rev-vdW-DF2 gives an ordered monolayer of the phosphonic acid C8H19O3P (R-PO(OH)2 → RPO3H* + ½ H2, R = octyl) on clean Ni(111) (3.21 × 10¹⁴ molecules/cm², 1 per cell) (remark: this kind of calculation missed its lab check; such tilts were far too large) a chain tilt angle from the surface normal of 55 degrees.
rev-vdW-DF2 gives an ordered monolayer of the thiol C6H5F9S (R-SH → RS* + ½ H2, R = 1H,1H,2H,2H-perfluorohexyl) on bare RuAl(110) (2.66 molecules per nm², 1 per cell) (remark: this kind of calculation missed its lab check; r2SCAN+rVV10's magnetism here may be an artefact; such tilts were far too large) a chain tilt angle from the surface normal of 54 degrees.
rev-vdW-DF2 gives an ordered monolayer of the carboxylic acid C19H38O2 (R-COOH → RCOO* + ½ H2, R = octadecyl) on clean Co(0001) (3.81 × 10¹⁴ molecules/cm², 1 per cell) (remark: this kind of calculation missed its lab check; such tilts were far too large) a chain tilt angle from the surface normal of 47 degrees.
rev-vdW-DF2 gives an ordered monolayer of the phosphonic acid C8H19O3P (R-PO(OH)2 → RPO3H* + H*, R = octyl, H* on a surface anion) on bare β-Ga$_{2}$O$_{3}$(010) (1.46 × 10¹⁴ molecules/cm², 1 per cell) (remark: this kind of calculation missed its lab check; such tilts were far too large; protons moved, so the layer isn't quite the equation's product) a chain tilt angle from the surface normal of 98 degrees.
rev-vdW-DF2 predicts that an ordered monolayer of the carboxylic acid C9H18O2 (R-COOH → RCOO* + ½ H2, R = octyl) on clean Ir(111) (5.24 × 10¹⁴ molecules/cm², 1 per cell) (remark: this kind of calculation missed its lab check; such tilts were far too large) has a chain tilt angle from the surface normal of 25 degrees.
rev-vdW-DF2 gives an ordered monolayer of the alcohol C8H18O (R-OH → RO* + ½ H2, R = octyl) on bare Pt(111) (3.75 molecules per nm², 1 per cell) (remark: this kind of calculation missed its lab check; such tilts were far too large) a chain tilt angle from the surface normal of 50 degrees.
rev-vdW-DF2 gives an ordered monolayer of the alkyne C20H38 (C-H* + R-C≡CH → C-CH=CHR*, R = octadecyl) on diamond(111) with complete H termination of the top C atoms, one H each (3.65 × 10¹⁴ molecules/cm², 1 per cell) (remark: this kind of calculation missed its lab check; such tilts were far too large) a chain tilt angle from the surface normal of 51 degrees.
rev-vdW-DF2 gives an ordered monolayer of the thiol C18H38S (R-SH → RS* + ½ H2, R = octadecyl) on clean W(110) (4.72 × 10¹⁴ molecules/cm², 1 per cell) (remark: this kind of calculation missed its lab check; such tilts were far too large) a chain tilt angle from the surface normal of 34 degrees.
rev-vdW-DF2 predicts that an ordered monolayer of the amine C18H39N (R-NH2 → RNH2*, R = octadecyl) on clean monoclinic ZrO$_{2}$(001) (3.73 × 10¹⁴ molecules/cm², 1 per cell) (remark: this kind of calculation missed its lab check; such tilts were far too large) has a chain tilt angle from the surface normal of 49 degrees.
rev-vdW-DF2 gives an ordered monolayer of the thiol C12H10S (R-SH → RS* + H*, R = biphenyl-4-yl, H* on a surface anion) on clean AlN(10$\bar{1}$0) surface (3.24 × 10¹⁴ molecules/cm², 1 per cell) (remark: this kind of calculation missed its lab check; such tilts were far too large) a chain tilt angle from the surface normal of 46 degrees.
rev-vdW-DF2 gives an ordered monolayer of the carboxylic acid C13H23F3O2 (R-COOH → RCOO* + H*, R = 12,12,12-trifluorododecyl, H* on a surface anion) on clean GaN(10$\bar{1}$0) surface (3.04 × 10¹⁴ molecules/cm², 1 per cell) (remark: this kind of calculation missed its lab check; such tilts were far too large) a chain tilt angle from the surface normal of 57 degrees.
rev-vdW-DF2 gives an ordered monolayer of the thiol C6H5F9S (R-SH → RS* + H*, R = 1H,1H,2H,2H-perfluorohexyl, H* on a surface anion) on bare wurtzite ZnO(10$\bar{1}$0) (2.98 × 10¹⁴ molecules/cm², 1 per cell) (remark: this kind of calculation missed its lab check; such tilts were far too large) a chain tilt angle from the surface normal of 49 degrees.
rev-vdW-DF2 gives an ordered monolayer of the amine C8H19N (R-NH2 → RNH2*, R = octyl) on rutile GeO$_{2}$, clean (110) surface (2.8 × 10¹⁴ molecules/cm², 1 per cell) (remark: this kind of calculation missed its lab check; sensitive to the slab's thickness; such tilts were far too large) a chain tilt angle from the surface normal of 59 degrees.